First-principles data

crystal, space group, system, functional, N(E) within ~0.2 eV of E_F [states/eV per atom]
BaPtAl₂, No. 63, "(001) facet, t_film = 3.7 Å", r2SCAN+SOC, 0.678
BaIr2Sn2, P4/nmm, "(100) surface, 4.5 Å film", TASK, 0.436